Computed values

Calculations on a surface W atom (bonded to 2 O and 10 W, and to C of the adsorbate; 1.1 Å below the adsorbate-free surface's top heavy atom) beside the adsorbed product of the step InMe3 → InMe2* + Me* on p(2×1)-O/W(110) (0.5 ML, threefold hollow) (0.88 nm⁻² coverage) with r2SCAN on r2SCAN+rVV10 geometries (remark: the product may have lower forms) yield a ground-state partial charge on W from Bader analysis of 0.76 e and a Bader charge on core-ionised W, counting the hole's positive charge of 0.20 e.

With r2SCAN on r2SCAN+rVV10 geometries, we obtain for a W atom (in a molecule with no bond to the surface; bonded to 4 N) of intact adsorbed W(NtBu)2(NMe2)2 on β-Si3N4(0001) with 6.0 NH2 and 6.0 NH per nm² (coverage 0.67 per nm²) a ground-state partial charge on W from Bader analysis of 2.41 e, a Bader charge on core-ionised W, counting the hole's positive charge of 2.14 e and a gain in QTAIM electron population of the adsorbate due to the core hole (exaggerates the charge transfer) of 0.05.